First-principles data

Compound & Symmetry & Case & Method & Remark & Result \\
\hline
CaMnMo$_{2}$O$_{8}$ & I$\bar{4}$m2 & - & r2SCAN+U & - & volume 14.0 Å³/atom \\
HgCdI$_{2}$ & R3m & - & r2SCAN+rVV10 & - & electron mass (in the ab plane) 0.43 m_e; electron mass (along c) 0.45 m_e \\
Hf6PtBi2 & P-62m & - & DFT-r2SCAN & - & mean Bader charge (Hf) 1.01 e; mean Bader charge (Pt) -2.70 e; mean Bader charge (Bi) -1.69 e \\
Y$_{2}$FeCo$_{3}$Si$_{4}$ & P$\bar{4}$m2 & - & DFT-r2SCAN & - & states at the Fermi level 0.44 per eV per atom \\
β-SnB$_{4}$O$_{7}$ & - & 119Sn nuclear gamma resonance (NGR) spectrum & DFT-r2SCAN & - & isomer shift against CaSnO3 or SnO2 (Sn) 4.25 mm/s; quadrupole splitting (Sn) 0.98 mm/s; field gradient Vzz (Sn) -11.7 ×10²¹ V/m²; field gradient's asymmetry (Sn) 0.30 \\
Mn$_{2}$P$_{2}$S$_{7}$ & C2 & - & DFT-r2SCAN & - & mean electron effective mass 1.90 m_e \\
La$_{2}$Mg$_{6}$Ga$_{3}$ & P$\bar{6}$2m & - & DFT-r2SCAN & - & field gradient Vzz (La) -4.12 ×10²¹ V/m²; field gradient's asymmetry (La) 0.00; quadrupole coupling size (La) 20.5 MHz; highest NQR line (La) 4.40 MHz; field gradient Vzz (Ga) -3.93 ×10²¹ V/m²; field gradient's asymmetry (Ga) 0.51 \\
AuTiF6 & P-1 & - & r2SCAN+U+rVV10 shifted to the HSE06 gap & - & refractive index at long wavelengths 1.74; electronic permittivity 3.03; refractive index at 589 nm 1.80; birefringence at long wavelengths 0.140; birefringence at 589 nm 0.173; Abbe number 13 \\
spinel MgCo$_{2}$O$_{4}$ & - & - & DFT-HSE06 & - & calculated least direct gap 4.16 eV; calculated band gap with spin-orbit coupling 4.15 eV \\
MgSc3S4 & I4/mmm & - & DFT-r2SCAN & - & reflectance (450 nm) 4 %; reflectance (550 nm) 47 %; reflectance (633 nm) 67 %; reflectance (650 nm) 70 % \\
Mo$_{3}$Mn$_{8}$Ir & P3m1 & - & DFT-r2SCAN & - & resistivity times mean free path along worst axis 56.5 ×10⁻¹⁶ Ω m² \\
K$_{2}$TlUBr$_{6}$ & C2/m & - & r2SCAN+U & - & electrons per atom (filled shells, K 3p) 6.0; band centre from the valence band top (filled shells, K 3p) -14.55 eV; electrons per atom (filled shells, Tl 6s) 2.0; band centre from the valence band top (filled shells, Tl 6s) -5.15 eV; electrons per atom (filled shells, Tl 6p) 0.8; electrons per atom (filled shells, U 6d) 1.7 \\
BaMgPdAu & R3m & - & DFT-r2SCAN & - & absorption of a small sphere in water (400 to 700 nm) 27 μm²/μm³; absorption of a small sphere in water (700 to 1350 nm) 6.8 μm²/μm³ \\
Sc$_{4}$Mg$_{3}$Ag & P4/mmm & - & DFT-r2SCAN & - & states at the Fermi level per eV per atom of its element (Sc 3d) 1.08; states at the Fermi level per eV per atom of its element (Ag 4d) 0.065 \\
AgFeO$_{3}$ & R$\bar{3}$ & - & r2SCAN+U & - & plasma frequency 1.14 eV; rms Fermi velocity 2.11 ×10⁵ m/s; resistivity times mean free path 88.0 ×10⁻¹⁶ Ω m²; lowest plasma frequency 0.90 eV; highest plasma frequency 1.24 eV; resistivity times mean free path along best axis 75.3 ×10⁻¹⁶ Ω m² \\
CsTl2BrF2 & P21/m & - & r2SCAN+rVV10 shifted to the HSE06 gap & - & refractive index at 589 nm (at 10° from c) 1.96; refractive index at 589 nm (along b) 1.97; refractive index at 589 nm (at 25° from a) 2.05 \\
CsCoScCl$_{6}$ & C2 & - & DFT-HSE06 & - & sizes of the largest moments within atomic spheres (Co) 2.69 μB \\
La$_{6}$BiAs$_{5}$ & C2/m & - & r2SCAN+rVV10 & - & reflectance (450 nm) 35 %; reflectance (550 nm) 32 %; reflectance (633 nm) 34 %; reflectance (650 nm) 34 % \\
Sc$_{2}$Mo$_{4}$Zn$_{3}$C$_{3}$ & C2/c & - & DFT-r2SCAN & - & states at the Fermi level 0.48 per eV per atom \\
Mg$_{4}$NiPtIn$_{2}$ & P$\bar{6}$m2 & - & DFT-r2SCAN & - & states at Fermi level with spin-orbit coupling 0.36 per eV per atom \\
TiPdPtZn & F$\bar{4}$3m & - & DFT-r2SCAN & - & calculated band gap with spin-orbit coupling 0.00 eV \\
Sc$_{3}$C$_{2}$ & R$\bar{3}$m & - & r2SCAN+rVV10 & elastically unstable & elastic constant (C11) 221 GPa; elastic constant (C12) 61.7 GPa; elastic constant (C13) 15.8 GPa; elastic constant (C33) 107 GPa; elastic constant (C44) -0.7 GPa; elastic constant (C14) -3.5 GPa \\
BaCuCmS$_{3}$ & Cmcm & - & DFT-r2SCAN & - & energy above hull 0.0 meV/atom; cohesive energy 5.01 eV/atom; density 6.30 g/cm³; net moment 0.00 μB per formula unit; formation energy with spin-orbit coupling -1.906 eV/atom \\
Cs$_{3}$Pm$_{3}$PaS$_{8}$ & R$\bar{3}$m & - & r2SCAN+rVV10 & - & mean Bader basin volume (Cs) 37.2 Å³; mean Bader basin volume (Pm) 18.7 Å³; mean Bader basin volume (Pa) 20.3 Å³; mean Bader basin volume (S) 34.1 Å³ \\